Calculated properties

Calculations on Ba₂HoOsO₆ [Fm3̄m] with DFT-r2SCAN yield a total magnetic moment μ_tot excluding 4f electrons of 0.00 μB per formula unit.
Calculations on Pm₆CrSi₂S₁₄ [P1] with DFT-r2SCAN yield a total magnetic moment μ_tot excluding 4f electrons of 0.00 μB per formula unit.
Calculations on SmMoO4 [C2/c] with r2SCAN+U yield a total magnetic moment μ_tot excluding 4f electrons of 0.00 μB per formula unit.
With DFT-r2SCAN, we obtain for Dy₂Ni₃B₆ [Cmmm] a total magnetic moment μ_tot excluding 4f electrons of 0.55 μB per formula unit, a magnetic polarization J with 4f moments omitted of 0.055 T and a percentage spin polarisation at EF without 4f moments of 18.
With DFT-r2SCAN, we obtain for SmCo₁₂B₆ [R3̄m] a total magnetic moment μ_tot excluding 4f electrons of 9.58 μB per formula unit, a magnetic polarization J with 4f moments omitted of 0.60 T and a percentage spin polarisation at EF without 4f moments of -28.
Calculations on Pr₃Co₁₁B₄ [P6/mmm] with DFT-r2SCAN yield a total magnetic moment μ_tot excluding 4f electrons of 9.7 μB per formula unit, a magnetic polarization J with 4f moments omitted of 0.51 T and a percentage spin polarisation at EF without 4f moments of -66.
Calculations on Tb5CoSb2 [Pnma] with r2SCAN+rVV10 yield a total magnetic moment μ_tot excluding 4f electrons of 0.00 μB per formula unit.
Calculations on TbNi(SO₄)(OH)₃ [Pnma] with r2SCAN+U yield a total magnetic moment μ_tot excluding 4f electrons of 0.00 μB per formula unit.